Simulation summary

Formula & Symmetry & Case & Functional & Result \\
\hline
InAlN$_2$ & I$\bar{4}$2d, No. 122 & - & r2SCAN+rVV10 & atomic volume 12.6 Å³/atom \\
NiAl3 & C2/m & (201) surface, no spin & DFT-r2SCAN & surface energy 1.28 J m-2 \\
Hf$_2$ZrTa$_2$Fe$_2$Os$_5$Ir$_3$Al$_5$ & C2, No. 5 & - & DFT-r2SCAN & volumetric mass density 14.45 g/cc; energy above the convex hull of competing phases 58 meV atom⁻¹; cohesive energy 6.87 eV per atom \\
KNiAlH$_6$ & Imma, No. 74 & - & DFT-HSE06 & calculated E$_{gap}$ 1.90 eV \\